| Compound | Space group | Theory | Mean Li–neighbor distance (8 nearest neighbors) [Å] |
|---|---|---|---|
| sodium lithium tantalum oxide NaLiTa2O6 | Cmmm | DFT (LDA) | 2.540 |